Calculated properties

Cu3AlTe4 [P-43m] by r2SCAN-L → density of states N(E) averaged over approximately EF ± 0.4 eV 0.532 states/eV per atom
Co5Ni3B4 [Amm2] by optPBE-vdW → density of states N(E) averaged over approximately EF ± 0.4 eV 0.969 states/eV per atom, spin polarization around the Fermi energy -32.80 %, largest local spin magnetic moment μ_spin 0.890 Bohr magnetons
TaNbCAs [P-6m2], Ga substituting for As (next to 6 Nb), 1 in 8 by DFT-PBEsol → density of states N(E) averaged over approximately EF ± 0.4 eV 0.329 states/eV per atom
Cr2NiB2 [P4/mbm], neutral antisite Cr on the Ni sublattice (Cr_Ni), 40-atom cell by r2SCAN+rVV10 → density of states N(E) averaged over approximately EF ± 0.4 eV 0.660 states/eV per atom
La4Ni3Sb8 [Fmm2] by DFT-r2SCAN → density of states N(E) averaged over approximately EF ± 0.4 eV 0.546 states/eV per atom
ScGe [Cmcm], Ge-site As (As_Ge), 7.14% As by DFT-PBEsol → density of states N(E) averaged over approximately EF ± 0.4 eV 0.496 states/eV per atom
Mn5BGe3 [P63/mcm], neutral B-on-Mn antisite (8-fold site), 36-atom cell by DFT-PBEsol → density of states N(E) averaged over approximately EF ± 0.4 eV 0.746 states/eV per atom, spin polarization around the Fermi energy -20.47 %, total spin moment ms of the cell 36.81 Bohr magnetons, largest local spin magnetic moment μ_spin 2.300 Bohr magnetons
L12 TiPd3 [Pm-3m], Pd-site Pt (Pt_Pd), 8.33% Pt by DFT (LDA) → density of states N(E) averaged over approximately EF ± 0.4 eV 0.817 states/eV per atom
Ta3Ru [P4/mmm] by DFT-PBEsol → density of states N(E) averaged over approximately EF ± 0.4 eV 0.548 states/eV per atom
Mn2CoAl2B2 [Cmmm], Co-site Ni (Ni_Co), 1 in 5 by DFT-r2SCAN → density of states N(E) averaged over approximately EF ± 0.4 eV 0.337 states/eV per atom, spin polarization around the Fermi energy 35.21 %, total spin moment ms of the cell 6.482 Bohr magnetons, largest local spin magnetic moment μ_spin 0.841 Bohr magnetons
Ge5Si4C [Imm2], Si-site Ga (Ga_Si) (site 1 of 4), 1 in 20 by DFT-r2SCAN → density of states N(E) averaged over approximately EF ± 0.4 eV 0.093 states/eV per atom
Si5CGe4 [Cm], Si-site In (In_Si) (site 4 of 5), 1 in 20 by HSEsol → density of states N(E) averaged over approximately EF ± 0.4 eV 0.094 states/eV per atom